DFT results

According to r2SCAN+rVV10, initially bare Cu(100), after adsorbing 11.8 H per nm² (1.01 nm² cell) has a Q<sub>Bader</sub> (mean) of added H bound to 3 Cu of -0.32 e and a mean H-Cu bond length for added H bonded to 3 Cu of 1.739 Å.

At the r2SCAN+rVV10 level, a rearranged form of bare monoclinic HfO2(001), after adsorbing 5.7 HBr per nm² (1.05 nm² cell) (remark: a rebuilt layer, which a real surface needn't reach) shows a Q<sub>Bader</sub> (mean) of added H bound to 1 O of 0.62 e and a mean H-O bond length for added H bonded to 1 O of 0.970 Å.

At the r2SCAN+rVV10 level, the β-Si<sub>3</sub>N<sub>4</sub> (10-10) facet taken from the bare state to a loading of 0.8 adsorbed HF per nm² (1.32 nm² cell) (remark: a rebuilt layer, which a real surface needn't reach) shows a Q<sub>Bader</sub> (mean) of added F bound to 1 Si of -0.87 e and a mean F-Si bond length for added F bonded to 1 Si of 1.580 Å.

According to r2SCAN+rVV10, initially bare α-quartz SiO2(0001), closed by siloxane bridges, after adsorbing 2.8 HF per nm² (1.44 nm² cell) (remark: a rebuilt layer, which a real surface needn't reach) has a Q<sub>Bader</sub> (mean) of added H bound to 1 O of 0.64 e and a mean H-O bond length for added H bonded to 1 O of 0.970 Å.

According to r2SCAN+rVV10, initially clean Si(100)-p(2×2) with buckled dimers after adsorption of 0.8 HF molecules per nm² (1.18 nm² cell) has a Q<sub>Bader</sub> (mean) of added F bound to 1 Si of -0.88 e and a mean F-Si bond length for added F bonded to 1 Si of 1.610 Å.

At the r2SCAN+rVV10 level, an AlN(10-10) slab with 9.7 HBr per nm² adsorbed on its originally bare surface (0.93 nm² cell) (remark: a rebuilt layer, which a real surface needn't reach) shows a Q<sub>Bader</sub> (mean) of added Br bound to 1 Al of -0.78 e and a mean Br-Al bond length for added Br bonded to 1 Al of 2.276 Å.